r2SCAN on HSE06 geometries run on wurtzite AlN (space group P6_3mc), Si-N pair (Si(Al)–N(i)), charge -1, spin 1/2, about C1 symmetry, nucleus: N with 3 Al at 1.84 to 1.95 Å and 1 Si at 1.85 Å, 1.85 Å from the atom with the most spin (remark: this charge is never the stable one; in a test radical the isotropic part was over 25% off the all-electron value) finished: isotropic hyperfine parameter A_iso of ¹⁴N = 34.2 MHz, ¹⁴N dipolar HFCC A_dip (A∥ = A_iso + 2A_dip) = 2.95 MHz
HSE06 run on wurtzite GaN (space group P63mc), B on Ga's site next to interstitial Ga, charge 0, spin 1/2, about Cs symmetry, nucleus: N with 4 Ga at 1.91 to 1.98 Å, 2.66 Å from the atom with the most spin, mean of 2 alike finished: isotropic hyperfine parameter A_iso of ¹⁴N = 3.26 MHz, ¹⁴N dipolar HFCC A_dip (A∥ = A_iso + 2A_dip) = 0.57 MHz, ¹⁴N nuclear quadrupole coupling constant = -0.97 MHz, electric field gradient asymmetry parameter = 0.55, atomic spin population (Voronoi partitioning) = 0.010 electrons, spin-up minus spin-down s occupation in the atom's PAW sphere = 0.001 electrons
PBEsol on HSE06 geometries run on BN (space group F-43m), Be on B's site next to a vacancy of N, charge -1, spin 1/2, about Cs symmetry, nucleus: N with 4 B at 1.54 to 1.56 Å, 1.54 Å from the atom with the most spin, mean of 2 alike finished: isotropic hyperfine parameter A_iso of ¹⁴N = 2.42 MHz, ¹⁴N dipolar HFCC A_dip (A∥ = A_iso + 2A_dip) = 1.28 MHz, ¹⁴N nuclear quadrupole coupling constant = 0.16 MHz, atomic spin population (Voronoi partitioning) = 0.023 electrons